Relaxed structures from a DFT study of the aqueous cleavage of the Si-O bond of SiF3-OSiH3 (a cluster model of SiO2) by HF; 6 further explicit waters

They can include metastable forms and fragments. Learned potentials proposed many of the starting structures.

The reactants' complex (4 F, 16 H, 7 O and 2 Si atoms, singlet), relaxed in B3LYP-D4 in a continuum of water:
29
pbc="F F F"
F 1.186 1.093 -3.354
Si 1.348 0.914 -1.778
F 2.257 -0.376 -1.626
F -0.116 0.591 -1.27
O 1.978 2.241 -1.199
Si 2.538 3.199 0.042
F -1.647 -2.2 2.439
O -0.571 -2.59 -1.688
O -2.639 -0.326 1.377
O -0.85 1.63 1.78
O 0.594 -2.218 0.849
O 1.431 0.339 1.058
O -2.809 -1.004 -1.224
H 3.578 2.465 0.793
H 3.111 4.403 -0.595
H 1.406 3.563 0.918
H -2.106 -1.355 1.969
H -0.782 -3.524 -1.85
H -0.044 -2.319 -2.457
H -2.002 0.439 1.468
H -2.703 -0.539 0.405
H -0.933 2.397 1.193
H 0.017 1.215 1.541
H 0.229 -2.355 -0.052
H -0.182 -2.286 1.445
H 1.151 -0.615 1.001
H 2.204 0.345 1.641
H -2.047 -1.592 -1.437
H -3.599 -1.539 -1.392

An intermediate (4 F, 16 H, 7 O and 2 Si atoms, singlet), relaxed in B3LYP-D4 in a continuum of water:
29
pbc="F F F"
F -1.217 -1.799 0.021
Si -0.053 -1.7 -1.232
F 0.58 -3.226 -0.872
F -1.179 -2.38 -2.293
O 1.095 -0.96 -0.081
Si 2.245 -1.77 0.792
F 1.025 -1.439 -2.502
O 0.742 2.148 -2.227
O -0.854 1.757 1.855
O -0.916 -0.816 2.543
O -0.763 -0.03 -1.622
O -2.553 1.252 -0.241
O 1.179 1.508 0.307
H 1.658 -2.764 1.721
H 2.943 -0.735 1.595
H 3.243 -2.437 -0.079
H -1.694 -1.109 3.042
H 1.528 2.107 -2.796
H 0.244 2.929 -2.518
H -0.895 0.839 2.247
H -0.864 2.387 2.592
H -1.019 -1.211 1.649
H -3.291 0.705 0.07
H 1.134 0.467 0.132
H -1.472 0.398 -1.04
H -0.182 0.69 -1.971
H -2.078 1.537 0.574
H 0.39 1.72 0.922
H 1.026 1.93 -0.587

An intermediate (4 F, 16 H, 7 O and 2 Si atoms, singlet), relaxed in B3LYP-D4 in a continuum of water:
29
pbc="F F F"
F -1.211 -1.774 -0.022
Si -0.082 -1.625 -1.281
F 0.624 -3.104 -0.904
F -1.154 -2.306 -2.367
O 1.108 -0.896 -0.023
Si 2.25 -1.777 0.861
F 1.046 -1.296 -2.475
O 0.725 2.086 -2.376
O -0.915 1.754 1.923
O -0.894 -0.866 2.56
O -0.751 0.035 -1.572
O -2.534 1.264 -0.195
O 1.268 1.565 0.32
H 1.583 -2.79 1.7
H 2.908 -0.762 1.714
H 3.239 -2.393 -0.046
H -1.644 -1.188 3.084
H 1.462 1.929 -2.989
H 0.233 2.835 -2.747
H -0.918 0.833 2.297
H -1.058 2.359 2.666
H -1.028 -1.241 1.664
H -3.271 0.704 0.093
H 1.15 0.161 0.104
H -1.476 0.459 -0.991
H -0.187 0.757 -1.969
H -2.059 1.525 0.634
H 0.495 1.789 0.897
H 1.091 1.962 -0.559

An intermediate (4 F, 16 H, 7 O and 2 Si atoms, singlet), relaxed in B3LYP-D4 in a continuum of water:
29
pbc="F F F"
F 0.858 2.075 1.364
Si -0.662 1.924 0.619
F 0.083 1.435 -0.745
F -0.933 3.508 0.873
O -1.155 0.811 1.741
Si -2.633 0.341 2.342
F -2.161 1.831 -0.214
O -2.504 -0.551 -1.551
O -0.391 -1.954 -1.052
O 0.578 -1.444 1.263
O 1.299 -1.307 -2.842
O 3.284 0.162 -1.779
O 2.78 0.183 0.921
H -3.32 -0.562 1.39
H -3.473 1.53 2.609
H -2.36 -0.385 3.603
H 0.015 -0.726 1.614
H -3.296 -0.976 -1.187
H -2.462 0.326 -1.116
H 0.308 -1.697 -1.769
H -1.227 -1.388 -1.209
H 0 -1.737 -0.122
H 1.46 -1.013 1.158
H 3.524 0.208 1.542
H 1.719 -2.084 -3.241
H 3.259 1.08 -2.088
H 2.044 -0.762 -2.463
H 3.145 0.214 -0.802
H 2.22 0.958 1.14

An intermediate (4 F, 16 H, 7 O and 2 Si atoms, singlet), relaxed in B3LYP-D4 in a continuum of water:
29
pbc="F F F"
F 0.015 -2.115 -1.541
Si -0.672 -1.968 0.008
F -1.865 -3.093 -0.327
F 0.392 -3.154 0.579
O 0.776 -0.757 0.434
Si 2.379 -1.214 0.73
F -1.255 -1.724 1.595
O 0.159 1.589 1.353
O -0.174 3.141 -0.852
O -2.012 0.698 2.637
O -0.838 1.093 -2.255
O -1.58 -0.595 -0.564
O 1.231 -0.243 -3.066
H 2.501 -1.926 2.019
H 2.852 -2.038 -0.397
H 3.123 0.064 0.792
H -0.891 3.785 -0.743
H -0.648 1.378 1.902
H 0.835 1.895 1.978
H 0.516 0.176 0.75
H -2.005 0.734 3.606
H -2.232 -0.244 0.058
H -1.173 0.395 -1.541
H -0.585 1.944 -1.742
H 0.016 0.689 -2.63
H 2.077 0.049 -2.694
H -1.822 -0.236 2.409
H -0.079 2.691 0.025
H 0.959 -1.014 -2.522

The products' complex (4 F, 16 H, 7 O and 2 Si atoms, singlet), relaxed in B3LYP-D4 in a continuum of water:
29
pbc="F F F"
F -0.922 -2.247 -2.197
Si -1.078 -2.456 -0.53
F -2.162 -3.657 -0.785
F 0.495 -2.904 -0.448
O 1.888 0.095 0.254
Si 2.681 -1.01 1.199
F -1.22 -2.691 1.141
O 0.203 1.843 1.383
O -0.893 3.093 -0.777
O -1.965 0.322 2.038
O -0.964 0.911 -2.123
O -1.573 -0.869 -0.396
O 1.504 0.308 -2.407
H 1.744 -1.719 2.104
H 3.341 -1.961 0.279
H 3.712 -0.337 2.031
H -0.292 3.75 -1.162
H -0.568 1.332 1.733
H 0.558 2.344 2.134
H 1.28 0.755 0.69
H -1.91 -0.257 2.815
H -1.744 -0.516 0.51
H -1.269 0.204 -1.44
H -0.954 1.813 -1.629
H 0.021 0.676 -2.315
H 1.725 0.164 -1.45
H -2.805 0.8 2.136
H -0.447 2.77 0.046
H 1.613 -0.556 -2.832
